DFT results

| Formula | Space group | Case | Theory | Remark | E<sub>f</sub> [eV/atom] |
|---|---|---|---|---|---|
| Mg<sub>5</sub>La<sub>2</sub>Sc | I4/mmm | - | MACE-MPA-0 (machine-learned potential) | - | 0.0 |
| W<sub>5</sub>Cr | C2/m | - | MACE-MPA-0 (machine-learned potential) | - | 0.0 |
| SrCaPd<sub>2</sub>Ga<sub>4</sub>Si<sub>2</sub> | C2 | - | r²SCAN | - | -0.6 |
| ordered MoSe<sub>1.5</sub>Te<sub>0.5</sub> | P2/m | two-dimensional crystal, 1 monolayer | LDA | doubtful: it includes the strain energy of another functional's geometry | -0.6 |
| NbBC | P-6m2 | - | MS2 | doubtful: it includes the strain energy of another functional's geometry | -0.2 |
| ZrSe<sub>2</sub>I<sub>2</sub> | P-1 | - | PET-OMat-S+D3(BJ) (machine-learned potential) | - | -1.1 |
| Mo<sub>3</sub>RuCo<sub>2</sub>Si<sub>3</sub> | P3m1 | - | SOGGA | doubtful: it includes the strain energy of another functional's geometry | -0.1 |
| TaSi<sub>2</sub>C<sub>3</sub> | P3m1 | - | GGA-PBEsol | - | 0.5 |